Computed values

ruthenium monosilicide (space group Pm-3m), C diffusing interstitially by RPBE on rescaled r²SCAN geometries (remark: not checked against measurements) → migration barrier for diffusion in three dimensions (without zero-point energy) 1.42 eV, migration barrier for diffusion in three dimensions (with zero-point energy from r2SCAN) 1.39 eV
rutile-phase TiO2 with 1 substitutional Si on the Ti sublattice per 8-formula-unit supercell, (110)-oriented film, in-plane lattice parameters fixed to those of SnO2, space group P1 by r²SCAN+rVV10 (remark: not checked against measurements; for one orientation of the dopants) → mean bond length of Ti 1.911 Å, shortest bond of Ti 1.744 Å, effective coordination number of Ti 4.5, largest displacement of Ti from its ideal site 0.43 Å, mean bond length of Si 1.659 Å, shortest bond of Si 1.627 Å
alpha-quartz SiO2 (space group P3221), Nb on Si's site, charge 0, spin 1/2, about C2 symmetry, nucleus: Nb with 4 O at 1.89 to 1.90 Å, part of the defect and with the most spin by PBEsol on HSE06 geometries (remark: transition-metal guests' couplings missed their lab check; the orbital term is left out, and may be large) → axial ⁹³Nb hyperfine coupling b (A∥ = a + 2b) 80.4 MHz
In-Ga-Zn oxide (amorphous, 3:1:2 metal atomic ratio), O atom (bonded to 1 In and 2 Ga; to 1 In, 2 Ga and 1 Zn without the defect; 1.84 Å from the defect) at interstitial H (charge +1; as a hydroxyl; nearest metals Zn at 2.2 Å, Ga at 2.5 Å, Ga at 2.8 Å, Zn at 2.8 Å and In at 3.0 Å) by r²SCAN (remark: not checked against measurements; a learned potential made the glass; without the cell's charged background, about 0.2 eV higher per unit of positive charge; with the core hole its sign may differ) → initial-state O 1s binding-energy shift (relative to its element's mean in the defect-free film) -0.32 eV, initial-state O 1s binding-energy shift (relative to the same atom without the defect) -0.16 eV
gaseous Mo(NtBu)F2⁻, doublet, anion of: (tert-butylimido)difluoromolybdenum by ωB97X-D3(BJ) → Hirshfeld charge on the Mo atom 0.23 e, Hirshfeld charge on the tert-butylimido ligand -0.47 e, Hirshfeld charge on each F atom -0.38 e, Hirshfeld spin population on the Mo atom 0.95, Hirshfeld spin population on the tert-butylimido ligand -0.04, Hirshfeld spin population on each F atom 0.05
CH3CH2CH3 on Si-terminated HfSi(210) (b < c < a setting) by optB88-vdW//rev-vdW-DF2 (remark: the same calculation in rev-vdW-DF2 missed its lab check) → adsorption energy (negative if bound) -0.54 eV, formation energy (against CH4(g) and H2(g)) 0.79 eV
Cu(111) without adsorbates, one impact of a neutral 50 eV Ar atom, projectile launched perpendicular to the surface, aimed to miss one top-layer copper atom by 0.71 Å and another by 1.90 Å, 0 K target, depths taken from the highest host atom, negative above it by r²SCAN molecular dynamics (remark: one trajectory, not a mean) → gain in potential energy (at 0.6 fs) -0.03 eV, gain in potential energy (at 4.6 fs) -0.02 eV, gain in potential energy (at 8.7 fs) 0.14 eV, gain in potential energy (at 12.8 fs) 1.03 eV, gain in potential energy (at 17.7 fs) 9.39 eV, gain in potential energy (at 20.7 fs) 23.87 eV
hydrogenated amorphous silicon nitride (SiN:H) with 20% H (modelled as Si44N62H26), reaction Si-N + NH3 → Si-NH2 + H-N of one molecule with one Si-N bond, at one 1.75 Å bond picked as typical, with the attacked Si bonded to 4 N, and the leaving N to 3 Si at angles of 116° and 125° to the bond, with the molecule beside it, before it reacts by r²SCAN+rVV10 (remark: the glass is a bond-switching model) → distance from the attacked Si to the leaving N 1.75 Å, distance from the attacked Si to the molecule's N 4.20 Å, distance from the molecule's N to the transferred H 1.02 Å, distance from the leaving N to the transferred H 4.91 Å
gaseous RhO2⁻, singlet, anion of: rhodium dioxide by ωB97X-D3(BJ) → Rh-O distance (center to ligand) 1.695 Å, O-Rh-O angle 157 degrees
gas-phase dissociation Rh(allyl)(CO)3⁺ → Rh(CO)3 + allyl⁺ by ωB97M-V//ωB97X-D3(BJ) (remark: not checked against measurements) → dissociation energy at 0 K 3.03 eV
hydroxylated monoclinic HfO2(-111), with 2.3 terminal OH and 2.3 bridging OH per nm², band of the bend of NH bonded to C and Hf (mixed with the skeletal bend at OH bonded to two Hf; the lower in wavenumber of 2 such; one mode per cell) at the reacting site after the step OH* + aniline → NHPh* + H2O, 1.3 nm² cell by r²SCAN+rVV10 (remark: such values missed their lab check in r2SCAN+rVV10; the product may have lower forms; less sure, as it couples to atoms that were held) → harmonic wavenumber 456 cm-1
GaAs (F-43m) at 6.25% O occupancy of the As site (1.4×10²¹ O atoms per cm³), neutral dopant in a -43m configuration, repeated periodically, cell clamped at the dopant-free r2SCAN lattice by r²SCAN (remark: not checked against measurements) → mean nearest-neighbor distance of O 2.166 Å, displacement of O from the lattice site 0.00 Å, mean nearest-neighbor distance of the replaced atom in the undoped host 2.454 Å
GeH2 + CO dissociation channel of the isolated GeH2(CO) molecule by CCSD(T)//ωB97X-D3(BJ) (remark: not checked against measurements) → bond dissociation energy at 0 K 0.63 eV
Si at an Ta site in a-Ta50Si20N30, mean of the per-site values by PBEsol on r²SCAN geometries (remark: not checked against measurements; a learned potential made the glass; some hops end in hardly any well; sites were chosen for an easy hop of the host's atom) → barrier to hop into a neighbouring Ta vacancy 0.74 eV
Cl-terminated Si(111) with one Cl per top-layer Si atom, etch step (*Si)3SiCl + HF(g) → (*Si)2SiClF + *SiH (HF breaking the Si-Si back bond), lateral cell area of 1.15 nm² by ωB97M-V//r²SCAN+rVV10 (remark: r2SCAN+rVV10 missed its lab check on barriers; a higher saddle may lie on the way; other bonds change too) → activation barrier (from the adsorbed state) 2.54 eV, transition-state energy (relative to the separated reactants) 2.40 eV, reverse barrier 2.27 eV
near-interfacial V_O defect containing 2 added H atoms, a-Al2O3 on a-InGaZn4O7, z = 2.2 Å into amorphous InGaZn4O7, with z = 0 at interface 1 by r²SCAN (remark: one site in one model; the glass itself may hold the carrier; the passivant doesn't stay bonded at the defect; includes a wider rearrangement of the stack; the same calculation in HSE06 missed its lab check) → transition level above valence band of amorphous InGaZn4O7 (+4/+2) 0.77 eV
gaseous Ru(allyl)2(CO), name: bis(allyl)(carbonyl)ruthenium by ωB97M-V//ωB97X-D3(BJ) → Ru 4d share of the extra electron's orbital in the relaxed anion 54 %, C 2p share of the extra electron's orbital in the relaxed anion 18 %, C 2s share of the extra electron's orbital in the relaxed anion 14 %, share of the extra electron's orbital in the relaxed anion that lies outside the free atoms' occupied shells 10 %, root-mean-square radius of the extra electron's orbital in the relaxed anion 1.8 Å
an adatom of Au on free-standing monolayer 1T-ZrS2 by HSE (remark: a shallow level, mostly set by the cell's size; depends on the cell's size; such values missed their lab check) → transition level above valence band (+1/0) 1.80 eV, transition level below conduction band (+1/0) 0.26 eV, transition level relative to the vacuum level (+1/0) -5.31 eV
Cu grown pseudomorphically on Al(110) by r²SCAN+rVV10 (remark: this method missed its lab check on wetting) → energy per atom to add monolayer 1 from the unstrained bulk metal (negative if it wets) -0.05 eV, change in surface energy from the first monolayer, against the bulk metal -0.07 J/m², binding energy per atom of the first monolayer against free atoms (positive if bound) 4.19 eV, energy per atom to bury the first monolayer under the substrate's top layer 0.05 eV
aqueous conversion of [VO2(H3PO4)(H2O)3]⁺ (distorted octahedral, singlet, ligand bound by 1 phosphoryl O, protonated at phosphoryl O ×3) to [VO2(H3PO4)(H2O)2]⁺ (trigonal bipyramidal, singlet, ligand bound by 1 phosphoryl O, protonated at phosphoryl O ×3), balanced by liquid water; ligand, in any protonation state: phosphate by LC-ωPBE-D3(BJ)/SMD//B3LYP-D4 with no outer waters (remark: not checked against measurements) → standard Gibbs energy change at 25 °C -0.8 kJ/mol
bare Mo(110), MoO2Cl2 adsorbed on a full inhibitor layer of 2,2,6,6-tetramethyl-3,5-heptanedione (enol) (bound by Hthd → C11H19O2* + ½ H2; 1.3 per nm²), less one molecule per cell,, 1.54 nm² cell by optB88-vdW//r²SCAN+rVV10 (remark: not checked against measurements) → molecular adsorption energy (negative if bound) -4.45 eV
O_i in a-In-Ga-Zn-O (In:Ga:Zn = 4:1:1), at a site where it rests at charge 0 as a peroxide ion, with O bonded to In at 2.22 Å, In at 2.30 Å, In at 2.30 Å, and O bonded to In at 2.16 Å, In at 2.17 Å, Fermi level at the conduction band minimum, against ½O2 by r²SCAN (remark: a learned potential made the glass; not checked against measurements, and a related check on crystals missed; one site in one model; includes a lasting rearrangement of the glass) → formation energy (charge 0) 0.36 eV, formation energy (charge -2) -0.35 eV
Cl substituting on the Mo site at the (211) twin interface in C11b-type MoSi2, solute swapped for a Mo atom 1.5 Å from the plane of the boundary, one per 0.85 nm² of boundary area by r²SCAN (remark: not checked against measurements; the solute relaxes over 1 Å off that site) → segregation energy from a substitutional site in bulk MoSi2 (negative if bound) -2.58 eV
In-Ga-Zn oxide (amorphous, 1:3:2 metal atomic ratio), Ga atom (neighbours O at 1.80, 1.83, 1.87 and 1.91 Å; nearest metal Zn at 3.05 Å; 4.17 Å from the defect) at an O vacancy (charge +1; the missing O was bonded to 1 In, 1 Ga and 1 Zn; nearest metals Ga at 1.7 Å, Zn at 2.0 Å, In at 2.5 Å, Ga at 3.1 Å and In at 3.5 Å) by r²SCAN (remark: a learned potential made the glass; this form is never the stable one in HSE06) → net s spin on the atom (in its PAW sphere) 0.003 electrons, net p spin on the atom (in its PAW sphere) 0.005 electrons, net d spin on the atom (in its PAW sphere) 0.002 electrons